DFT results

We ran PBEsol on rescaled r2SCAN geometries on a freestanding 1.89-nm-thick (111)-oriented thin film of Al3Sc (scandium trialuminide) (Pm-3m, cubic) (8 atomic layers thick, top surface covered by an ordered nitrogen overlayer at 3.5 atoms nm⁻², T = 300 K, current ∥ [1-21]) (remark: not checked against measurements) and found that its ballistic-limit G/W (chemical potential shift Δμ = -0.2 eV) is 9.72 G₀/nm, its ballistic-limit G/W (chemical potential shift Δμ = -0.1 eV) is 8.65 G₀/nm, its ballistic-limit G/W (chemical potential shift Δμ = +0.1 eV) is 7.49 G₀/nm and its ballistic-limit G/W (chemical potential shift Δμ = +0.2 eV) is 7.93 G₀/nm.